{"formula": "α-Al2O3", "sg": "R-3c", "case": "S on O's site, charge +1, spin 1/2, about C2 symmetry, nucleus: Al with 5 O at 1.77 to 2.06 Å and 1 S at 2.13 Å, 2.13 Å from the atom with the most spin, mean of 2 alike", "xc": "r2SCAN on HSE06 geometries", "remark": "this charge is never the stable one", "quadrupole coupling eQVzz/h of ²⁷Al [MHz]": -10.0, "net spin on the atom (in its Voronoi cell) [electrons]": -0.004}
{"formula": "wurtzite AlN", "sg": "P63mc", "case": "Tc on Al's site, charge -2, spin 2, about Cs symmetry, nucleus: Al with 4 N at 1.82 to 1.91 Å, 3.01 Å from the atom with the most spin, mean of 2 alike", "xc": "PBEsol on HSE06 geometries", "quadrupole coupling eQVzz/h of ²⁷Al [MHz]": -5.44, "net spin on the atom (in its Voronoi cell) [electrons]": 0.030}
{"formula": "hafnium zirconate (HfZrO₄)", "sg": "Pc", "case": "W–Al defect pair (WHf–AlHf), polar orthorhombic phase, Hf and Zr in alternate (001) planes, charge -1, spin 1, about C1 symmetry, nucleus: Al with 6 O at 1.89 to 2.13 Å, part of the defect, 3.72 Å from the atom with the most spin", "xc": "DD-PBE0 on HSE06 geometries", "quadrupole coupling eQVzz/h of ²⁷Al [MHz]": 2.42, "net spin on the atom (in its Voronoi cell) [electrons]": 0.003}